mBEEF predicts that a neutral In vacancy (site 3 of 6) in In6AlP6Sb (R3m) (42-atom cell) (remark: doubtful: the moment doesn't fit the electron count, so bands are partly filled on this k-mesh) has a total spin magnetic moment of the cell of 0.556 μB and a highest spin magnetic moment among all atomic sites of 0.064 μB.
r²SCAN+D3(BJ) gives Si substituting for Bi in BiRhF6 (R-3) (1 in 4) a total spin magnetic moment of the cell of 1 μB and a highest spin magnetic moment among all atomic sites of 0.265 μB.
DFT (PBEsol) gives a substitutional Hg impurity at the Al site in tetragonal Ti3Co4Al (P4/mmm, tetragonal) (1/4 substitution) (remark: doubtful: two programs disagree under PBEsol) a total spin magnetic moment of the cell of 8.274 μB.
vdW-DF-cx predicts that N substituting for S (next to 2 Mo and 1 W) in a sheet of WMoS2Se2 (1 in 12) has a total spin magnetic moment of the cell of 0.998 μB and a highest spin magnetic moment among all atomic sites of 0.225 μB.
r²SCAN+rVV10 gives a neutral vacant As site in monoclinic Cd3AsI3 (Pm, monoclinic) (28-site supercell) a total spin magnetic moment of the cell of 0.983 μB and a highest spin magnetic moment among all atomic sites of 0.089 μB.
DFT (PBEsol) predicts that a neutral vacant B site in tetragonal AgBGeO4 (I-4, tetragonal) (28-site supercell) has a total spin magnetic moment of the cell of 1.074 μB and a highest spin magnetic moment among all atomic sites of 0.131 μB.
DFT (PBEsol) predicts that a neutral vacant Al site (site 2 of 3) in rhombohedral ordered In0.4Al0.6N (R3m, rhombohedral) (40-site supercell) (remark: doubtful: the cell isn't fully relaxed) has a total spin magnetic moment of the cell of 2.668 μB and a highest spin magnetic moment among all atomic sites of 0.492 μB.
r²SCAN+D3(BJ) gives Ta substituting for Ga in GaS (R-3m) (1 in 14) a total spin magnetic moment of the cell of 2 μB and a highest spin magnetic moment among all atomic sites of 0.976 μB.